Simulation summary

AM05 run on Ni4SeTe3 (P-3m1, No. 164), P-3m1 site ordering, fraction of unlike pairs = 25% finished: heat of formation = -0.08 eV atom⁻¹
PBE+D3(BJ) run on MoW3S2Se6 (Pm, No. 6) finished: crystallographic density Dx = 8.572 g/cm^3, mean NN distance = 2.490 angstrom, cell parameter a = 5.619 angstrom, unit cell dimension b = 3.244 angstrom, lattice constant c = 12.60 angstrom, ∠(a, c) of the conventional cell = 90.01 °